DFT-PBEsol gives NiCuW2 (Pmm2) a V/N of 13.2 Å³/atom.
MACE-MPA-0 (machine-learned potential) predicts that NbRu2Ge (Fm-3m) has a V/N of 14.7 Å³/atom.
DFT (r2SCAN) predicts that Ir2MoTi3 (Cmmm) (under biaxial strain of -0.5% in the (001) plane) has a V/N of 14.9 Å³/atom.
hybrid DFT (HSE06) predicts that ZnRu3SiGe (I4/mmm) has a V/N of 13.0 Å³/atom.
DFT-PBEsol gives Ga3AuCa2 (Cm) (-1.6% [001] uniaxial strain) a V/N of 20.4 Å³/atom.
BEEF-vdW predicts that PtPd3Ti4Ge4 (P-43m) has a V/N of 17.9 Å³/atom.
MS1 predicts that AlInP2 (Pmm2) has a V/N of 23.2 Å³/atom.
hybrid DFT (HSE06) predicts that AuLaTe2 (Pnnm) has a V/N of 35.0 Å³/atom.